Computed values

Compound	Symmetry	System	experiment	Method	Remark	Result
TaAlB	Cmcm	-	-	r2SCAN meta-GGA	-	density of states within about 0.4 eV of the Fermi level 0.322 states/eV per atom
indium titanium oxide (In2Ti2O7)	C2/m, no. 12	-	-	r2SCAN+D3(BJ)-ATM	-	static permittivity 13.2
Ga2AlP2As	P-3m1	at 6 GPa	-	MACE-MPA-0 (machine-learned potential)	without LO-TO splitting	top optical phonon 267 cm-1
ordered AuGaTe0.5Se1.5	C2, no. 5	-	-	r2SCAN meta-GGA	-	mean distance from Te to its 4 nearest neighbours 2.659 Å; mean distance from Se to its 4 nearest neighbours 2.587 Å
sodium thallium sulfide (NaTlS)	P3m1, no. 156	-	-	DFT (PBEsol)	-	static permittivity 12.0
TaZr2	Cmmm	-	-	WC	-	density of states within about 0.2 eV of the Fermi level 1.785 states/eV per atom
intermetallic CaYPt2	P4/mmm, no. 123	uniaxially strained by +1.5% along [001]	-	DFT (PBEsol)	-	volume 20.7 Å³/atom
ordered Ba0.5Sr0.5Al2O4	P1, no. 1	-	-	AM05	doubtful	hole mass (harmonic mean over directions) 8.176 m_e
tin magnesium oxide (Sn3MgO4)	Amm2, no. 38	-	-	DFT-LDA	-	volume 16.7 Å³/atom
BaSrCdBr6	Imm2	-	-	DFT (PBEsol)	-	volume 32.1 Å³/atom
lithium arsenide (LiAs3)	C2/m, no. 12	-	-	DFT (PBEsol)	-	density of states within about 0.2 eV of the Fermi level 0.352 states/eV per atom; mean Fermi velocity 6.962 10⁵ m/s
ZnI2 (zinc(II) iodide)	P-3m1, no. 164	same cell size and shape as ZnAt2	unstrained ZnI2 (I41/acd): band gap = 4.75 eV	HSE06+D3	-	theoretical smallest direct gap 3.346 eV